First-principles data

| formula | case | method | remark | min E_seg vs. substitutional solute in bulk MoSi₂ (E_seg < 0: segregation favored) [eV] |
|---|---|---|---|---|
| Si in place of Mo at the CSL interface of tetragonal MoSi₂(110) with body-centered cubic Ta(110) | 1 antisite per 1.06 nm², 3:7 surface-cell coincidence, twist 24.7°, Ta strain 1.4% and -3.1% | PBEsol | not checked against measurements; an idealized interface, with no sites tried inside the Ta | -2.81 |